Calculated properties

1. Al<sub>2</sub>Ga<sub>3</sub>N<sub>3</sub>As<sub>2</sub> (No. 5), -1.5% (001) biaxial strain: PBEsol calculated direct gap E<sub>g</sub>,dir 1.197 eV
2. C<sub>5</sub>H<sub>14</sub>ClN<sub>3</sub> (No. 14), pressurized to 4 GPa: DSH calculated direct gap E<sub>g</sub>,dir 7.934 eV